[r2SCAN+D3(BJ)-ATM] Cu2ZnSnSSe3 in P1, Cl substituting for S, 1 in 4: substitution energy = 0.51 eV
[OFR2] Cr₈WNb₃ in P3m1, #156, substitutional vanadium impurity at the niobium site (next to 12 Cr, 3 Nb and 1 W), 1 in 9 (remark: doubtful: it includes the strain energy of another functional's geometry): substitution energy = 0.26 eV
[r²SCAN] monoclinic zinc diphosphide, substitutional copper impurity at the zinc site (CuZn) (site 1 of 2), 1 in 8 (remark: doubtful): substitution energy = 0.48 eV
[GGA-PBEsol] Ga7P4As3 in Imm2, Al substituting for Ga (next to 3 As and 1 P), 1 in 14: substitution energy = -0.24 eV
[rev-vdW-DF2] GaPtZr₄ in I422, #97, substitutional yttrium impurity at the zirconium site (YZr), 1 in 16 (remark: doubtful: it includes the strain energy of another functional's geometry): substitution energy = 0.34 eV
[HSE] Zn₃PtCa₃ in P1̄, #2, substitutional copper impurity at the platinum site (CuPt), 1 in 4 (remark: doubtful: it includes the strain energy of another functional's geometry): substitution energy = 2.02 eV
[HSE] Rb2Sb2SSe3 in P1, Cl substituting for Se (site 2 of 3), 1 in 12: substitution energy = -0.44 eV
[HSE] Cd₃PbSe₂Te₂ in Cm, #8, substitutional phosphorus impurity at the selenium site (PSe) (4-fold site), 1 in 8 (remark: doubtful: it includes the strain energy of another functional's geometry): substitution energy = 1.85 eV
[DFT-LDA] V3Co in Pm-3n, Fe substituting for V, 1 in 24 (remark: doubtful: it includes the strain energy of another functional's geometry): substitution energy = 0.06 eV
[optB86b-vdW] AlWO₄ in C2/m, #12, substitutional palladium impurity at the aluminum site (PdAl), 1 in 8 (remark: doubtful: it includes the strain energy of another functional's geometry): substitution energy = 7.35 eV
[HSE] Pd₂BaP₄ in I4/mmm, #139, substitutional sulfur impurity at the phosphorus site (SP), 1 in 16: substitution energy = 0.53 eV
[r²SCAN] stannite SnHgCu₂Te₄, substitutional nickel impurity at the mercury site (NiHg), 1 in 4 (remark: doubtful): substitution energy = 0.47 eV